Calculated properties

When an O atom (bonded to 4 Zn; 3.96 Å from the defect) at interstitial H (charge +1; as a hydroxyl; nearest metals Zn at 2.4 Å, In at 2.6 Å, In at 2.7 Å, In at 2.7 Å and Zn at 3.0 Å) in a-InZnO (In:Zn = 2:1) is calculated with r²SCAN (remark: such values missed their lab check; a learned potential made the glass; includes a lasting rearrangement of the glass), the ¹⁷O NMR quadrupolar coupling parameter C_Q is 3.27 MHz and the EFG asymmetry parameter η is 0.26. We ran r2SCAN+rVV10 on the band of the Si-O stretch of OH bonded to Si (mixed with the motion of the slab's own bonds; 3 modes per cell) at the reacting site after the step Al-O-H* + HfCl4 → Al-O-HfCl3* + HCl (earlier: AlMe3 monomer binds at O-H and loses Me as CH4, then H2O replaces the grafted group's Me with OH, releasing CH4 (twice)) on hydroxylated α-cristobalite SiO2(101) (single silanols, 4.9 OH/nm²) (slab model with a cell area of 1.6 nm²) (remark: not checked against measurements; the product may have lower forms) and found that its IR intensity per cell with the field normal to the surface is 120 km/mol. We ran PW6B95-D3(BJ)//ωB97X-D3(BJ) on the ligand redistribution TaH3F2(g) + AlH3(g) → TaH4F(g) + AlH2F(g) (remark: not checked against measurements) and found that its heat of reaction ΔH at 298 K is 45.0 kJ mol⁻¹. We ran r²SCAN on O on As's site next to interstitial H in zinc-blende GaAs (space group F-43m) (charge 0, C3v symmetry, atom: the defect's O, with 3 Ga and 1 H as neighbours) (remark: the cell may be too small) and found that its highest single-atom vibrational wavenumber with all other atoms frozen is 403 1/cm, its middle principal Einstein frequency of the atom with the rest of the lattice held fixed is 403 1/cm and its Einstein wavenumber along the softest principal axis (all other atoms fixed) is 280 1/cm. When a free-standing 6-cation-layer (100) slab of body-centred tetragonal P42/mnm AlN (indexed with a = 5.3 Å, b = 5.3 Å, c = 3.1 Å, (2×1) slab, each surface with 2 adsorbed H2O per 33 Å²) is calculated with one-shot HSE06 on r2SCAN+rVV10 orbitals and geometries (remark: the same calculation in r2SCAN+rVV10 missed its lab check), the specific surface energy (mean of both faces, relative to the crystal and free H2O at 0 K) is -0.85 J/m^2 and the adsorption energy per H2O relative to the bare film (negative if favorable) is -2.573 eV. When H loss from adsorbed Si3H8 to give SiH3SiH2SiH2* and H* on the Co/Si termination of CoSi(100) after preadsorption of 3.4 CO/nm² (periodic surface cell of 1.17 square nanometres) is calculated with rev-vdW-DF2 (remark: this method missed its lab check on clean surfaces' barriers; it may split as it lands), the activation energy from the adsorbed reactant is 0.17 eV. We ran RPBE on r2SCAN geometries on Y substituted at the W position in non-crystalline W2N (site average) (remark: not checked against measurements; a learned potential made the glass; only 2 sites gave a value; sites were chosen for an easy hop of the host's atom) and found that its vacancy binding energy, E_b, with a neighbouring W vacancy (positive if attractive) is 0.92 eV. We ran HSE06 on r2SCAN geometries on a Zn atom (bonded to 4 O; 2.82 Å from the defect) at an O vacancy holding two H (charge 0; as two H on metals; the missing O was bonded to 2 Ga and 1 Zn; nearest metals Zn at 1.7 Å, Ga at 1.9 Å, Ga at 2.1 Å, Ga at 3.1 Å and Zn at 3.3 Å) in amorphous mixed oxide of indium, gallium and zinc in the atomic proportions 1:2:1 (remark: such values missed their lab check; a learned potential made the glass) and found that its QCC C_Q for Zn-67 is 19.2 MHz. When Pd on Zr's site in monoclinic ZrO2 (space group P21/c) (charge -3, spin 1/2, about C1 symmetry, nucleus: O with 2 Zr at 1.96 to 2.05 Å and 1 Pd at 2.16 Å, 2.16 Å from the atom with the most spin) is calculated with DD-PBE0 on HSE06 geometries, the a_iso(¹⁷O) is -54.1 MHz, the ¹⁷O anisotropic hfi parameter (A∥ − a)/2 is -7.42 MHz, the eQV_zz/h at the ¹⁷O nucleus is -1.26 MHz and the ∫(ρ↑ − ρ↓) dV over the atom's Voronoi cell is 0.051 electrons. When a regular Si-O bond near the interface of HfO2/nitrided SiO2 on Si(001) (1.4 Å into the amorphous SiO2 from interface 2, the first interface of SiO2 with HfO2, total charge 0, reaction: Si-O + H2 → Si-H + H-O) is calculated with HISS + transition-state theory with a kT/h prefactor (remark: one path at one site in one model; an end point may not be fully relaxed; the reactants have a lower arrangement; not checked against measurements), the log10 of the forward rate constant (s⁻¹) from the ZPE-corrected barrier at 125 °C is -15.7 and the log10 of the forward rate constant (s⁻¹) from the ZPE-corrected barrier at 400 °C is -3.8. We ran r²SCAN on an O atom (bonded to 4 Zn; 2.80 Å from the defect) at an O vacancy holding one H (charge +1; as H on metal; the missing O was bonded to 1 In and 3 Zn; nearest metals Zn at 1.7 Å, Zn at 2.2 Å, In at 2.2 Å, Zn at 2.5 Å and Zn at 3.2 Å) in amorphous In-Zn oxide (In:Zn = 1:3) (remark: such values missed their lab check; a learned potential made the glass) and found that its ¹⁷O NMR quadrupolar coupling parameter C_Q is -3.01 MHz and its EFG asymmetry parameter η is 0.70. We ran r2SCAN with HSE06 band edges on a Pb-for-In substitution (Pb_In) in ordered In0.25Al0.75As (space group P-43m, no. 215) (alloy with ordered site occupancies) (remark: spin-orbit coupling matters here, and is left out; this method missed its lab check) and found that its transition level ε(1+/0) measured from the VBM is 1.45 eV, its transition level ε(1+/0) measured down from the CBM is 0.70 eV, its transition level ε(0/1-) measured from the VBM is 1.87 eV and its transition level ε(0/1-) measured down from the CBM is 0.28 eV. When the reaction Ru(Cp)* → Ru* + (Cp)* on Al-terminated RuAl(100) precovered with 7.4 Al per nm² (1.07 nm² cell) is calculated with rev-vdW-DF2 (remark: this method missed its lab check on clean surfaces' barriers; DFT didn't follow the whole path), the activation energy from the adsorbed reactant is 2.07 eV and the reverse activation barrier from the separately adsorbed products is 0.38 eV. We ran r2SCAN-D4//rev-vdW-DF2 on solid Eu(diglyme)(hfac)3 (molecular crystal, space group P21/c, 4 formula units per primitive cell, an ordered model of a disordered crystal) (remark: the same calculation in rev-vdW-DF2 missed its lab check on differences between like compounds) and found that its static sublimation energy without vibrational contributions is 147.2 kJ mol⁻¹, its estimated sublimation enthalpy ΔH_sub at 298 K (static ΔE_sub − 2RT) is 142.2 kJ mol⁻¹ and its change in D4 dispersion energy on sublimation (static, gas minus crystal) is 88.3 kJ mol⁻¹. We ran HSE06 ΔSCF on r2SCAN+rVV10 geometries on a C atom (bonded to H, 2 C and Ru; one of 10 alike) of intact adsorbed RuCp2 on clean β-Si3N4(10-10) surface (adsorbed at an areal density of 0.76/nm²) (remark: not checked against measurements) and found that its core-level C 1s binding-energy shift (relative to C bonded to H, 2 C and Ru in gaseous RuCp2) is 1.46 eV. We ran ωB97X-D3(BJ) on gas-phase protolytic ligand exchange between Ga(C2H5)3 and CH3C(O)OH forming Ga(CH3C(O)O)(C2H5)2 and C2H6 and found that its entropy change of the reaction at 298 K and 1 bar is -36.8 J/(mol K) and its zero-point vibrational energy contribution to the heat of reaction is 3.2 kJ mol⁻¹. When S on N's site in wurtzite GaN (space group P63mc) (charge +1, C3v symmetry) is calculated with HSE06 at r2SCAN's lattice, the mean separation of the defect's sulfur atom from 4 neighbouring gallium atoms is 2.253 Å. We ran r²SCAN on a Ga atom (bonded to 4 O; 3.59 Å from the defect) at interstitial H (charge -1; as H on metal; nearest metals Zn at 1.7 Å, Ga at 1.7 Å, Zn at 2.5 Å, Ga at 2.9 Å and Ga at 3.1 Å) in a-GaZnO (Ga:Zn = 5:1) (remark: not checked against measurements; a learned potential made the glass; usually not the lowest form at this charge; without the cell's charged background, about 0.2 eV higher per unit of positive charge; with the core hole its sign may differ) and found that its initial-state ΔBE(Ga 1s) vs. the Ga mean in the defect-free film is 0.17 eV and its initial-state ΔBE(Ga 1s) vs. the same atom without the defect is -0.06 eV. When the reaction Si-O + H2 → Si-H + H-O of one molecule with one Si-O bond in amorphous Zn2SiO4 (at one 1.62 Å bond picked for a low transition state, with the attacked Si bonded to 4 O, and the leaving O to 1 Si and 2 Zn at angles of 120° and 141° to the bond) is calculated with rev-vdW-DF2 on r2SCAN+rVV10 geometries (remark: the same calculation in r2SCAN+rVV10 missed its lab check on reaction energies; a learned potential made the glass; other bonds change too; the search is unsure in glasses with a metal; reducing the cations instead may be far more favourable; the attacked bond doesn't fully break), the Δ_rE relative to the infinitely separated molecule and glass, negative if exoergic is 0.93 eV. We ran GGA-PBEsol on the band of the wag of SH2 bonded to Zn (the lower in wavenumber of 2 such; one mode per cell) at the reacting site before the step S-H* + MoO2Cl2 → S-MoO2Cl* + HCl on mixed adlayer of H2S, SH and H on sphalerite-structure ZnS(110), formed by adsorbing one molecule per top-layer Zn and dissociating a third of the molecules (slab model with a cell area of 1.2 nm²) (remark: not checked against measurements) and found that its IR intensity per cell with the field normal to the surface is 2.4 km/mol. We ran r²SCAN on interstitial Ag (Ag_i) in corundum (Al2O3) (total magnetization (μB): 0 for q = +1, 1 for q = 0) (remark: the same atoms are lower as another defect; one charge is never the lowest (negative U); such values missed their lab check) and found that its E_rel (q = +1, from the q = 0 geometry) is 1.53 eV, its Huang–Rhys factor for lattice relaxation after the charge-state change 0 → +1, evaluated in charge state +1 is 47, its effective vibrational energy ħΩ of the charge +1 state along the +1/0 configuration coordinate is 26 meV, its effective vibrational energy ħΩ of the charge 0 state along the +1/0 configuration coordinate is 32 meV and its FWHM at 0 K of the luminescence from hole capture by a centre of charge 0 is 0.61 eV. When the reaction SiH3N(CH3)2* → N(CH3)2* + SiH3* on Si-terminated CoSi2(111) precovered with 4.0 (Cp) per nm² (periodic surface cell of 1.49 square nanometres) is calculated with rev-vdW-DF2 (remark: this method missed its lab check on clean surfaces' barriers; an adsorbed state may be short-lived; the layer has a lower arrangement that the search missed; the barrier may be too high, as the path starts above the reactants' lowest state; the barrier may be too low, as DFT didn't follow the whole path), the activation energy from the adsorbed reactant is 2.50 eV. We ran r2SCAN on r2SCAN+rVV10 geometries on a surface Hf atom (bonded to 4 O and 3 Cl, and to O of the adsorbate; 1.9 Å below the adsorbate-free surface's top heavy atom) beside intact adsorbed MeOH on chlorinated monoclinic HfO2(-111), with 2.3 terminal Cl and 6.9 bridging Cl per nm² (coverage 0.76 per nm²) and found that its net Bader charge of the hafnium atom in the ground state is 2.59 e and its atoms-in-molecules (AIM) charge on Hf with the core vacancy present and its charge counted is 2.68 e. When a Ga atom (bonded to 4 O; 3.64 Å from the defect) at an O vacancy (charge 0; the missing O was bonded to 4 Zn; nearest metals Zn at 1.8 Å, Zn at 1.8 Å, Zn at 1.9 Å, Zn at 3.0 Å and Ga at 3.3 Å) in a-GaZnO (Ga:Zn = 1:1) is calculated with HSE06 on r2SCAN geometries (remark: such values missed their lab check; a learned potential made the glass), the ⁷¹Ga quadrupolar coupling constant C_Q is 18.1 MHz. We ran GGA-PBEsol on the band of the bend of CH bonded to two C and Co (the 6th highest in wavenumber of 6 such; 5 modes per cell) at the reacting site after the step CoCp(CO)2 → Co(C5H5)(CO)* + CO* on clean Mo(110) (slab model with a cell area of 1.1 nm²) (remark: such values missed their lab check in r2SCAN+rVV10; the product may have lower forms) and found that its intensity-weighted mean harmonic frequency is 793 1/cm. We ran r2SCAN+rVV10 on a Cl atom (bonded to O of the surface) of reacted Cl2 (split into Cl (on O) and Cl (on Ga)) on clean β-Ga2O3(010) surface (adsorbed at an areal density of 0.73/nm²) (remark: the surface is metastable, as it has a lower form; other products may be lower) and found that its Cl–O bond length to the surface is 1.69 Å and its z − z(top heavy atom of the adsorbate-free surface) is 1.4 Å. We ran RPBE//r2SCAN+rVV10 on the removal of one surface atom as AuI(g) on gold (100) surface, bare before adsorption, with 3.0 × 10¹⁴ I atoms/cm² adsorbed (in-plane supercell area: 1.34 nm2) (remark: not checked against measurements; an upper bound) and found that its removal energy at the easiest site found, with any ligands taken from the surface is 1.79 eV. We ran PBEsol on r2SCAN+rVV10 geometries on a short-circuited WN(0001)/ZnO(0001)/WN(0001) capacitor with a wurtzite film and W-terminated electrodes (8 cation planes thick, NiAs-type WN strained to fit the film, single domain) (remark: the same calculation in r2SCAN+rVV10 missed its lab check; an interface reacted; carriers spilled into the film in r2SCAN+rVV10, so barriers and fields reflect a pinned band edge, not the interface; includes any change in the interface's bonding) and found that its ΔΦ_B for electrons (P away from electrode − P toward electrode) is 1.34 eV. We ran r2SCAN+rVV10 on the Mo/o-Hf0.5Zr0.5O2/Mo stack in short circuit ((001)-oriented Pca2_1 film, (110)-oriented metal) (thickness 8 cation planes, ordered alloy, bcc Mo electrodes strained onto the film, abrupt single-domain, P with respect to cubic fluorite, top interface with its first electrode layer replaced by Nb, P directed away from the top) (remark: not checked against measurements) and found that its ΔΦ_Bn at the top interface vs. the unmodified interface is -0.52 eV. We ran HSE on P on Si's site with added H near the interface of SiO2 on Si(001) (model 3) (3.4 Å into the Si from interface 1) (remark: one site in one model; not checked against measurements) and found that its binding energy (positive = bound) relative to interstitial H located 8.3 Å into the Si, with the Fermi level at the Si valence band maximum is 0.26 eV, its binding energy E_B (reference: H interstitial 8.3 Å into the Si, E_F = (E_C + E_V)/2 in Si, positive means bound) is 0.86 eV and its binding energy with respect to the hydrogen interstitial 8.3 Å deep in the silicon (positive when bound) for a Fermi level at the silicon conduction band edge is 1.20 eV. We ran ωB97M-V//r2SCAN+rVV10 on the reaction Al* + 3 F* + 3 H2O(g) → Al(OH)3(g) + 3 HF(g) at the added Al atom (originally bonded to 5 F) on defective α-AlF3(01-12) surface with one AlF3 added as an ad-unit (in-plane supercell area: 1.92 nm2) (remark: r2SCAN+rVV10 missed its lab check on which materials etch) and found that its overall reaction energy per removed atom is 4.72 eV. We ran r2SCAN+rVV10 on a free-standing (0001) film of 6 cation layers cut from hexagonal (P-3m1) La2O3 (indexed on a 3.9 × 3.9 × 6.1 Å cell, 2×2 cell, bare, doped with 2 N for O and 1 O vacancy per 53 Å² cell, dopants in the outermost cation layer) (remark: not checked against measurements; the k-mesh can miss a band edge) and found that its depth of the valence band maximum below the vacuum level of the face near the dopants is 4.12 eV, its ionization energy (IE) on the side opposite the dopants is 4.39 eV, its electron affinity E_ea of the film face nearer the dopant atoms is 2.14 eV, its E_EA at the face opposite the dopant side is 2.42 eV and its calculated electronic band gap (counting any surface states) is 1.98 eV.